Calculated properties

Task: estimate the r²SCAN+rVV10 result for calcium fluoride (110) (Fm-3m) grown on niobium(110) (Im-3m) (remark: an idealized interface; this method failed its lab check).
Answer: inverse areal capacitance of the interface with ions free to relax -1.8 m²/F and interface contribution to EOT (relaxed ions) -0.6 angstrom

Q: What does r²SCAN+rVV10 give for magnesium aluminate (100) (Fd-3m) grown on tungsten carbide (10-10) (P-6m2) (remark: an idealized interface; this method failed its lab check)?
A: The inverse areal capacitance of the interface with ions free to relax is 0.7 m²/F and the interface contribution to EOT (relaxed ions) is 0.2 angstrom.